First-principles data

| Crystal | System | Method | Remark | Result |
|---|---|---|---|---|
| amorphous HfO2 with 6.7 OH per nm² | Si2H6 adsorbed, 1.19 nm² cell | transition-state theory on rev-vdW-DF2//r2SCAN+rVV10 | not checked against measurements; one patch of a glass that a learned potential made | Arrhenius desorption activation energy of the intact molecule at 250 °C 0.39 eV; common logarithm of k_des in s⁻¹ for the molecularly adsorbed species leaving intact at 150 °C 10.5; common logarithm of k_des in s⁻¹ for the molecularly adsorbed species leaving intact at 250 °C 11.4; common logarithm of k_des in s⁻¹ for the molecularly adsorbed species leaving intact at 350 °C 12.0; common logarithm of k_des in s⁻¹ for the molecularly adsorbed species leaving intact at 450 °C 12.4 |
| bare W(110) | bis(cyclopentadienyl)dihydridomolybdenum adsorbed on a full inhibitor layer of aniline (bound by aniline → C6H6N* + ½ H2; 2.7 per nm²), 1.48 nm² cell | transition-state theory on r2SCAN+rVV10 | not checked against measurements; with estimated vibrations | Arrhenius desorption activation energy of the intact molecule at 250 °C 0.80 eV; log10 of the pre-exponential for desorption of the adsorbed molecule without reaction, in s⁻¹, at 250 °C 17.0; common logarithm of k_des in s⁻¹ for the molecularly adsorbed species leaving intact at 150 °C 7.5; common logarithm of k_des in s⁻¹ for the molecularly adsorbed species leaving intact at 250 °C 9.4; common logarithm of k_des in s⁻¹ for the molecularly adsorbed species leaving intact at 350 °C 10.6 |